| crystal | space group | system | method | remark | result |
|---|---|---|---|---|---|
| V₃Te₄ | P6₃/m, no. 176 | - | rSCAN | - | density of states N(E) averaged over approximately E_F ± 0.4 eV 0.602 states/eV per atom |
| molybdenum disulphide | - | 2D form, uniaxial Δa/a_0 = +0.5%, with a the shortest lattice vector | LDA | - | calculated minimum vertical band gap 1.857 eV |
| RuIr₂Co₂ | I4/mmm, no. 139 | - | GGA-PBEsol | - | density 15.98 g cm⁻³; mean nearest-neighbor separation 2.538 angstrom; length of lattice vector a 2.655 angstrom; c-axis lattice parameter 17.79 angstrom; ⟨d_NN⟩ (Ir site, 12-fold coordination) 2.637 angstrom |
| TaVO₅ | P2/m, no. 10 | - | AM05 | - | ΔE_f -2.52 eV atom⁻¹ |
| Cd₂ZnSSe₂ | Cm, no. 8 | ε_biax = +2% in the (100) plane | HSE06@PBE | doubtful: the k-mesh, or the interpolation on it, may be too coarse | calculated E_gap 1.52 eV |
| Mg3SeTe2 | P3m1 | - | PET-OMAD-S+D3(BJ) (machine-learned potential) | - | bulk modulus B 40 GPa |
| Sc₂YAlO₆ | R3, no. 146 | - | RPBE | - | V/N 12.0 Å³/atom |
| NaNF6 | Fm-3m | - | GGA-PBE | - | calculated E_gap 1.50 eV |
| K₂AgFeH₆ | P4/mmm, no. 123 | - | PET-OMat-S (machine-learned potential) | without LO-TO splitting | top zone-centre optical mode 1578 1/cm |
| GaAlN2 | P3m1 | - | r2SCAN+rVV10 | - | V/N 10.9 Å³/atom |
| Ti₃GeO₈ | Pm, no. 6 | under uniaxial strain of -1% in the [010] direction | GGA-PBEsol | - | ΔE vs. the undeformed cell 0.664 meV per atom; uniaxial normal stress (compression negative) -0.973 GPa |
| Ru6Ir | P-3m1 | +1.6% biaxial strain in the (10-10) plane | r²SCAN | - | V/N 14.0 Å³/atom |
| CeTi₂Ga₂Sb | P4mm, no. 99 | under 1 GPa | GGA-PBE | doubtful | density of states N(E) averaged over approximately E_F ± 0.2 eV 1.681 states/eV per atom |
| Ru₂PtNiAl₄ | R-3m, no. 166 | - | GGA-PBE | - | ΔE_f -0.78 eV atom⁻¹ |
| LiSbO₂ | P4mm, no. 99 | - | GGA-PBE | doubtful: it includes the strain energy of another functional's geometry | ΔE_f -1.45 eV atom⁻¹ |
| Li₄MoFe₃P₄ | Amm2, no. 38 | ε_biax = -3% in the (100) plane | LDA | - | total magnetic moment per atom 0.17 μ_B/atom |